Simulation summary

Calculations on the reaction Mo((CH3)3CN)2Cl2* + AlH3* → Mo((CH3)3CN)2Cl* + AlH3Cl* on Mo(110) with harmonic transition-state theory on optB88-vdW//rev-vdW-DF2 (remark: the same calculation in rev-vdW-DF2 missed its lab check on barriers; a bond is so stretched that an adsorbate may be little more than its pieces; a lower path, on which other bonds change too, may exist; a lower minimum than the products' lies just after the saddle; the barrier may be far too high, as the path may not begin at the reactant's lowest pose) yield a base-10 logarithm of the per-site reverse rate constant in s⁻¹ at 300 °C and unit coverages of 8.1.
Calculations on the reaction SiCl3CH3* → SiCl2CH3* + Cl* on Ru(0001) with harmonic transition-state theory on RPBE//rev-vdW-DF2 yield a base-10 logarithm of the per-site reverse rate constant in s⁻¹ at 300 °C and unit coverages of -7.2 and a log10 of the reactive sticking probability at 300 °C of -13.4.
Calculations on the reaction Co(C2H4)Cl* → CoCl* + C2H4* on Al/Co-terminated CoAl(110) with harmonic transition-state theory on optB88-vdW//rev-vdW-DF2 (remark: the same calculation in rev-vdW-DF2 missed its lab check on barriers; the program warned about an electronic state) yield a base-10 logarithm of the per-site reverse rate constant in s⁻¹ at 300 °C and unit coverages of 5.7.
Calculations on the formation of Mo(CO)4* and CO* from Mo(CO)5* on (10-11)-oriented hexagonal MoSi2 with a terminating Si layer with harmonic transition-state theory on r2SCAN+rVV10//rev-vdW-DF2 (remark: the same calculation in rev-vdW-DF2 missed its lab check on barriers) yield a base-10 logarithm of the per-site reverse rate constant in s⁻¹ at 300 °C and unit coverages of 3.0.
With harmonic transition-state theory on RPBE//rev-vdW-DF2, we obtain for the surface reaction CH4(a) → CH3(a) + H(a) on Rh(111) at a pre-existing CH3 coverage of 6.0 nm⁻² (1.01 nm² cell) (remark: the search may have missed a lower arrangement of the layer) a base-10 logarithm of the per-site reverse rate constant in s⁻¹ at 300 °C and unit coverages of 10.8 and a log10 of the reactive sticking probability at 300 °C, assuming no blocking by the layer of -10.8.
With harmonic transition-state theory on r2SCAN+rVV10//rev-vdW-DF2, we obtain for SiHI2* dissociation into SiHI* and I* on the Si-terminated C49-TiSi2(021) surface (a < c < b) (remark: the same calculation in rev-vdW-DF2 missed its lab check on barriers; the saddle has no imaginary mode on a rigid slab; the surface itself rearranges) a base-10 logarithm of the per-site reverse rate constant in s⁻¹ at 300 °C and unit coverages of 5.6.
Calculations on the reaction P2* → 2 P* on Si-terminated NbSi2(10-12) with harmonic transition-state theory on optB88-vdW//rev-vdW-DF2 (remark: the same calculation in rev-vdW-DF2 missed its lab check on barriers) yield a base-10 logarithm of the per-site reverse rate constant in s⁻¹ at 300 °C and unit coverages of 5.4.
Calculations on the reaction SiCl* → Cl* + Si* on Sc/Si-terminated ScSi(010) (axes c < a < b) with harmonic transition-state theory on optB88-vdW//rev-vdW-DF2 (remark: the same calculation in rev-vdW-DF2 missed its lab check on barriers; the program warned about an electronic state) yield a base-10 logarithm of the per-site reverse rate constant in s⁻¹ at 300 °C and unit coverages of 2.0.
With harmonic transition-state theory on optB88-vdW//rev-vdW-DF2, we obtain for the Cl-elimination step SiCl3N(C(CH3)(NCH3))(CH3)(ad) → SiCl2N(C(CH3)(NCH3))(CH3)(ad) + Cl(ad) on the Ni/Si termination of NiSi(111) (remark: the same calculation in rev-vdW-DF2 missed its lab check on barriers) a base-10 logarithm of the per-site reverse rate constant in s⁻¹ at 300 °C and unit coverages of -8.7 and a log10 of the reactive sticking probability at 300 °C of -2.6.
Calculations on the reaction Hf(N(CH3)2)3(NH2)* → Hf(N(CH3)2)3* + NH2* on Hf/N-terminated HfN(100) with harmonic transition-state theory on RPBE//rev-vdW-DF2 (remark: the program warned about an electronic state) yield a base-10 logarithm of the per-site reverse rate constant in s⁻¹ at 300 °C and unit coverages of 9.5.
Calculations on the decomposition AlH2I* → AlH2* + I* over Al-terminated γ-TiAl(110) with harmonic transition-state theory on rev-vdW-DF2 (remark: this method missed its lab check on barriers) yield a base-10 logarithm of the per-site reverse rate constant in s⁻¹ at 300 °C and unit coverages of 11.8 and a log10 of the reactive sticking probability at 300 °C of 0.0.
With harmonic transition-state theory on rev-vdW-DF2, we obtain for the reaction CHC* → CH* + C* on Si-terminated TaSi2(10-12) (remark: this method missed its lab check on barriers; the surface itself rearranges) a base-10 logarithm of the per-site reverse rate constant in s⁻¹ at 300 °C and unit coverages of 7.3.
Calculations on TiCl4(ad) + Al(N(CH3)2)3(ad) → TiCl3(ad) + Al(N(CH3)2)3Cl(ad) on Al3Ti(110) (Al-terminated) with harmonic transition-state theory on r2SCAN+rVV10//rev-vdW-DF2 (remark: the same calculation in rev-vdW-DF2 missed its lab check on barriers; may include the slab's own magnetism) yield a base-10 logarithm of the per-site reverse rate constant in s⁻¹ at 300 °C and unit coverages of 6.0.
With harmonic transition-state theory on r2SCAN+rVV10//rev-vdW-DF2, we obtain for the surface reaction CH3C(CH3)N_ads → CH3C(CH2)N_ads + H_ads on CoSi(100), Co/Si termination (remark: the same calculation in rev-vdW-DF2 missed its lab check on barriers; the energy of spin polarization is rev-vdW-DF2's; the slab's lower magnetic state isn't used) a base-10 logarithm of the per-site reverse rate constant in s⁻¹ at 300 °C and unit coverages of 8.2.
Calculations on the reaction Cu(CH3C(CH2)CH3)* → Cu* + CH3C(CH2)CH3* on Al-terminated θ-CuAl2(001) with harmonic transition-state theory on optB88-vdW//rev-vdW-DF2 (remark: the same calculation in rev-vdW-DF2 missed its lab check on barriers; the surface itself rearranges; the saddle has no imaginary mode on a rigid slab; the saddle is mainly another motion than the bond's breaking) yield a base-10 logarithm of the per-site reverse rate constant in s⁻¹ at 300 °C and unit coverages of 5.6.
Calculations on the reaction WO2Br2* → WOBr2* + O* on W(110) with harmonic transition-state theory on rev-vdW-DF2 (remark: this method missed its lab check on barriers; the barrier may be far too high, as the path may not begin at the reactant's lowest pose; no saddle, as the path falls straight to the products; further bonds break past the saddle) yield a base-10 logarithm of the per-site reverse rate constant in s⁻¹ at 300 °C and unit coverages of 6.5 and a log10 of the reactive sticking probability at 300 °C of 0.0.
Calculations on BC* dissociation into B* and C* on the Si-terminated CoSi2(111) surface with harmonic transition-state theory on r2SCAN+rVV10//rev-vdW-DF2 (remark: the same calculation in rev-vdW-DF2 missed its lab check on barriers; the surface itself rearranges) yield a base-10 logarithm of the per-site reverse rate constant in s⁻¹ at 300 °C and unit coverages of 6.0.
Calculations on the reaction IrF5* + AlH3F* → IrHF5* + AlH2F* on Al/Ir-terminated IrAl(110) with harmonic transition-state theory on r2SCAN+rVV10//rev-vdW-DF2 (remark: the same calculation in rev-vdW-DF2 missed its lab check on barriers; a bond is so stretched that an adsorbate may be little more than its pieces; only an estimate, as no saddle converged) yield a base-10 logarithm of the per-site reverse rate constant in s⁻¹ at 300 °C and unit coverages of 6.2.
With harmonic transition-state theory on RPBE//rev-vdW-DF2, we obtain for the reaction Ir(C2H4)(Cp)* → Ir(C2H4)* + (Cp)* on Ir(211) (remark: no saddle, as the path falls straight to the products) a base-10 logarithm of the per-site reverse rate constant in s⁻¹ at 300 °C and unit coverages of 0.8.
With harmonic transition-state theory on RPBE//rev-vdW-DF2, we obtain for SiH3OC(CH3)(CHC(CH3)(O))_ad → acac_ad + SiH3_ad on RhSi(011) (MnP prototype, Si termination, b < a < c) (acac: acetylacetonate) (remark: DFT didn't follow the whole path) a base-10 logarithm of the per-site reverse rate constant in s⁻¹ at 300 °C and unit coverages of 3.2 and a log10 of the reactive sticking probability at 300 °C of -10.5.
With harmonic transition-state theory on rev-vdW-DF2, we obtain for the reaction Si2H6* + F* → SiH3SiH2* + HF* on Si-terminated IrSi(011) (axes b < a < c) (remark: this method missed its lab check on barriers; an adsorbate has partly split; the path may rise further; only an estimate, as no saddle converged) a base-10 logarithm of the per-site reverse rate constant in s⁻¹ at 300 °C and unit coverages of 7.1.